WVMoCr (P4mm) | RPA@r²SCAN | energy of mixing from WMo2Cr and WV2Cr in the P4mm structure: -55.96 meV/atom